K₂Ca₂AsP in P4mm; GGA-PBEsol; mixing energy relative to KCaAs and KCaP in the P4/nmm structure 1.535 meV atom⁻¹